First-principles data

MgCdZnS3 in No. 186; DFT (LDA) (remark: doubtful: it includes the strain energy of another functional's geometry); formation energy per atom: -1.01 eV atom⁻¹
TaNb2MoC2 in No. 156, Sn_{Ta}, 1 in 4; SevenNet-0 (machine-learned potential); substitutional energy: 2.72 eV
Sc3Cu4Si2 in No. 189; WC; density of states N(E) averaged over approximately EF ± 0.2 eV: 0.552 states/eV per atom
Y3Rh2Ag in No. 123, (101) facet, 9.7 Å film; DFT-PBEsol; specific surface energy: 1.64 J/m²
TiCoAl4 in No. 38, neutral C_{i}, 36-atom cell, from the pure elements; PET-OMat-S (machine-learned potential); E_form: 1.13 eV
GdAu2Si2 in No. 129; DFT-r2SCAN; density of states N(E) averaged over approximately EF ± 0.4 eV: 0.301 states/eV per atom; spin polarisation near the Fermi level: -2.70 %; highest spin moment of any atom: 6.803 μ_B
KLiCu2Cl4 in No. 23, (010) facet, 11.0 Å film; HISS; theoretical band-gap energy: 4.80 eV
Rb4HCl2Br in No. 10; HISS; theoretical widest gap in the density of states around EF: 4.914 eV; theoretical gap between the highest occupied and lowest unoccupied levels: 4.914 eV
TiS3 in No. 63, nanosheet, 3 layers; HISS; VBM depth below vacuum: 6.04 eV
Pt4Au3 in No. 166; WC; density of states N(E) averaged over approximately EF ± 0.4 eV: 0.992 states/eV per atom
Y2ScGaN4 in C2/m, neutral Y vacancy, 32-atom cell; DFT-PBEsol; theoretical widest gap in the density of states around EF: 1.038 eV; theoretical gap between the highest occupied and lowest unoccupied levels: 0.000 eV
hexagonal Ga2S3; rSCAN; theoretical widest gap in the density of states around EF: 2.241 eV; theoretical gap between the highest occupied and lowest unoccupied levels: 2.241 eV; vs observed: Ga2S3 (Cc): band gap = 3.2 eV